r2SCAN run on hydrogen interstitial (H_i) in amorphous InGaZnO4, charge state +1, present as –OH, cation shell of O: Zn (2.03 Å), In (2.19 Å), Zn (2.42 Å), second O neighbor of H at 1.94 Å (remark: a learned potential made the glass; this method's wavenumbers just missed their lab check) finished: harmonic O-H stretch wavenumber = 3473 cm-1, O-H bond length = 0.977 Å, Bader charge of H = 0.57 e